First-principles data

Crystal; Symmetry; Case; Method; Remark; Result
Au7Ag3Sn2Bi3; P3m1; at 3 GPa; LDA (VWN); -; density of states within about 0.4 eV of the Fermi level 0.350 states/eV per atom
hexagonal GaMg₆Sb; P-6m2; -; PBE; -; "density 3.207 g/cm³; mean distance to the nearest neighbour 3.084 Å; lattice constant a 6.231 Å; lattice constant c 5.194 Å; mean distance from the Mg site to its 12 nearest neighbours 3.138 Å"
rhombohedral Co₃Pd; R-3m; -; PET-OMat-S (machine-learned potential); -; lowest optical phonon at the zone centre (negative if imaginary) 80.43 cm⁻¹
orthorhombic Al₇CoTi₄; Imm2; -3% biaxial strain in the (001) plane; SevenNet-l3i5 (machine-learned potential); -; volume 15.0 Å³ per atom
trigonal Al₂Ga₃ScN₆; P3m1; -; PBEsol; -; volume 11.5 Å³ per atom
Hf2CN; Pmmn; -2.4% biaxial strain in the (100) plane, other dimensions held; optB88-vdW; -; "density of states within about 0.2 eV of the Fermi level 0.186 states/eV per atom; energy relative to the unstrained cell 29.50 meV/atom; mean in-plane stress, positive in tension -17.25 GPa"
monoclinic WSnO₅; Pm; +0.75% biaxial strain in the (001) plane; PBEsol; doubtful: the gap is so narrow that the bands may be inverted; mean electron effective mass 0.45 electron masses
cubic Co₄Sr₃Si₄; I-43m; -; PBE; -; formation energy -0.43 eV per atom
rhombohedral SnHfZn₂O₆; R3; -0.8% biaxial strain in the (10-10) plane; HSE06@PBE; -; calculated smallest direct gap 4.327 eV
orthorhombic WSi; Cmmm; -; LDA; -; density of states within about 0.2 eV of the Fermi level 0.569 states/eV per atom
LiC; Immm; -1.2% biaxial strain in the (001) plane; HSE06@PBE; -; calculated smallest direct gap 4.430 eV
orthorhombic TaSi; Cmmm; -; PET-MAD-S 1.6 (machine-learned potential); -; "shear modulus (Hill average) 89.84 GPa; Young's modulus (Hill average) 228.9 GPa; Poisson's ratio (Hill average) 0.274; longitudinal speed of sound in a polycrystal 5.112 km/s; transverse speed of sound in a polycrystal 2.853 km/s; elastic Debye temperature 377.5 K"
orthorhombic GaAl₂PAs₂; Imm2; -; PBEsol; -; calculated smallest direct gap 1.440 eV
tetragonal ordered CeTe₀.₅S₀.₅; P4/mmm; +1% biaxial strain in the (100) plane, other dimensions held; PBEsol; doubtful; net magnetic moment 0.35 μB per atom
tetragonal ZrOS; P4/nmm; +3% uniaxial strain along [110]; GW (G0W0@PBE); -; calculated band gap 1.61 eV
PbMgO₂; -; two-dimensional (2D) nanosheet; PBEsol; doubtful; electron affinity 1.68 eV